Simulation summary

Calculations on TiCuLaBaO₆ in Pmma with DFT (r2SCAN) yield a Cu–O nearest-neighbor distance of 1.93 angstrom, a Ti–O nearest-neighbor distance of 1.94 angstrom, a La–O nearest-neighbor distance of 2.55 angstrom and a Ba–O nearest-neighbor distance of 2.79 angstrom.